Simulation summary

formula & symmetry & functional & remark & result \\
\hline
NbP & #194 & DFT-LDA & - & DOS within ~0.2 eV of EF 0.500 states/eV per atom; Fermi-surface average of vF 4.301 10⁵ m/s \\
YScAl2O6 & #146 & DFT-LDA & doubtful & harmonic mean of the directional hole effective masses 1.796 m₀ \\